Crystal & Space group & Case & Functional & Polarization anisotropy of the absorption onset [eV] & Absorption coefficient at 589 nm [per μm] & Theoretical maximum solar cell efficiency for a film 500 nm thick [%] & High-frequency dielectric constant ε∞ in the independent-particle approximation & νd \\
\hline
WMg3N4 & Pmn21, #31 & gap: G0W0, wavelength: 589, thickness: 500 & r2SCAN with independent particles and G0W0's gap & 0.02 & 0.00 & 0.0 & 4.58 & 29.4 \\